We ran r²SCAN on HfFeZn₂ (No. 63) and found that its atomic volume is 15.4 Å^3/atom.